DFT results

With r2SCAN+rVV10, we obtain for Rb2TaSeCl5 (I4mm) a mean Bader basin volume (Rb) of 27.2 Å³, a mean Bader basin volume (Ta) of 11.6 Å³, a mean Bader basin volume (Se) of 34.8 Å³ and a mean Bader basin volume (Cl) of 30.4 Å³.